Computed values

Calculations on a defect pair of a missing O atom and Hf-site Nb in monoclinic hafnium(IV) oxide (charge 0, spin 1/2, on the O site with 4 Hf at a mean 2.20 Å, about C1 symmetry, nucleus: Hf with 7 O at 2.04 to 2.24 Å, 3.56 Å from the atom with the most spin) with HSE06 hybrid DFT (remark: hardly checked against measurements for such a metal; the isotropic part lacks core polarization) yield a ¹⁷⁷Hf HFC principal value A_ii (lowest in magnitude) of 8.49 MHz, an intermediate-magnitude principal value of the ¹⁷⁷Hf hyperfine tensor of 9.13 MHz and a ¹⁷⁷Hf A-tensor eigenvalue of largest magnitude of 9.95 MHz.